bimolecular gas-phase abstraction step H + SiH₃N(CH₃)₂ → SiH₃N(CH₂)(CH₃) + H₂ | PW6B95-D3(BJ)//ωB97X-D3(BJ) (remark: the same calculation in ωB97M-V missed its lab check on activation energies) | Δ‡H at 298 K (doublet PES, referenced to separated reactants): 4.0 kJ/mol
(111) face of silicon with every top atom singly terminated by hydrogen and a subsequent HCl loading of 0.9 nm⁻², recoil ejection of Cl from the surface, kick along the outward normal to the Cl atom, which has 1 Cl-Si bond to the surface and lies 0.15 Å below the highest atom, 1.15 nm² cell at 0 K, one trajectory after a recoil of 4.902 eV | r2SCAN molecular dynamics | max. Cl restoring force: 2.60 eV/Å | height of the Cl atom above its initial position when the force peaks: 0.60 angstrom | angle between the flight direction and the surface normal as the Cl comes clear: 0 ° | E_kin,∥(Cl) on clearing the surface: 0.00 eV | slab kinetic energy at the moment of Cl escape: 0.20 eV | largest displacement of any substrate atom when the chlorine atom breaks free of the surface: 0.33 angstrom
LaErO₃ with the perovskite structure, stress-free, space group Pnma, pseudocubic axes a ≤ b ≤ c, single domain at 0 K and fixed strain | PBEsol (remark: not checked against measurements) | c-axis relative permittivity between −1 and +1 MV/cm: 51.7 | induced dipole moment per unit volume along c in a 1 MV/cm field: 4.49 μC cm⁻² | stored energy density at 1 MV/cm along the c axis: 2.26 J/cm³
α-aluminum oxide, oxygen divacancy (V_O–V_O), charge -1, spin 1/2, about Ci symmetry, nucleus: Al with 5 O at 1.88 to 1.98 Å, 2.86 Å from the atom with the most spin, mean of 2 alike | HSE06 (remark: the sign means little, as η is near 1) | quadrupole coupling constant CQ(²⁷Al): -4.03 MHz | η_EFG: 0.96
Si0.5Ge0.5(100)-(2×1), with one H on each dimer atom, band of the bend of GeH bonded to Ge and two Si (mixed with the bend of GeH bonded to two Ge and Si; 4 modes per cell), 1.2 nm² cell | r2SCAN+rVV10 (remark: not checked against measurements; this method's intensities are noisy on Si and Ge, and weak ones by twofold or more; one random arrangement of the alloy) | infrared intensity per cell for polarization perpendicular to the surface: 0.6 km/mol
MnP-type NiSi (Pnma), Cr migration by the vacancy mechanism, path: the lowest for long-range travel along one line, on Ni's site, paired with a vacancy of Ni | r2SCAN (remark: not checked against measurements) | E_mig: 2.38 eV
LiBi (#123) | r2SCAN + Boltzmann transport (remark: this method missed its lab check) | a-axis phonon-limited resistivity at 673 K: 22.0 uOhm cm | phonon-limited electrical resistivity along c at 673 K: 56.9 uOhm cm | phonon-limited electrical resistivity at 673 K, averaged over directions: 27.7 uOhm cm
asymmetric 46.8° grain boundary (1 -12 8)/(14 -3 2) (Σ19) in fcc Ir | RPBE (remark: not checked against measurements) | grain boundary energy per unit area: 1.54 J/m2